According to r2SCAN meta-GGA, SrZrAsPO8 [Cm] (remark: doubtful: the cell and its end members may not have kept one structure) has an energy of mixing ΔE<sub>mix</sub> (reference states: SrZrP<sub>2</sub>O<sub>8</sub> and SrZrAs<sub>2</sub>O<sub>8</sub>, both in space group C2/m) of 3.794 meV atom⁻¹.